## PtNiO4 [C2/m]
HISS+SOC results
theoretical band gap: 2.03 eV